CaAlPO (space group Pmc2<sub>1</sub>) by DFT-r2SCAN (remark: signs depend on the cell's orientation) => linear electrooptic coefficient r33 (electronic only) 0.53 pm/V, linear electrooptic coefficient r23 (electronic only) -0.27 pm/V, linear electrooptic coefficient r13 (electronic only) -0.16 pm/V, linear electrooptic coefficient r42 (electronic only) -0.26 pm/V, linear electrooptic coefficient r51 (electronic only) -0.18 pm/V